Simulation summary

| Crystal | Symmetry | System | Theory | Result |
|---|---|---|---|---|
| wurtzite ZnSe | P6_3mc, no. 186 | +2% biaxial strain in the (0001) plane, other dimensions held | optB88-vdW | strain energy E_s 8.300 meV atom⁻¹; ⟨σ_∥⟩ (tension positive) 2.539 GPa |
| cubic CsPbBr3 | - | -1% biaxial strain in the (111) plane | SCAN | strain energy E_s 0.596 meV atom⁻¹; ⟨σ_∥⟩ (tension positive) -0.208 GPa |
| ScZnAlO4 | R3m, no. 160 | +0.75% biaxial strain in the (0001) plane | PET-OMat-S (machine-learned potential) | strain energy E_s 1.094 meV atom⁻¹; ⟨σ_∥⟩ (tension positive) 2.085 GPa |
| ordered Ge0.25Si0.75 | R3m, no. 160 | +2.4% uniaxial strain along [0001] | PBEsol | strain energy E_s 6.050 meV atom⁻¹; longitudinal stress in uniaxial tension (+) or compression (−) 3.946 GPa |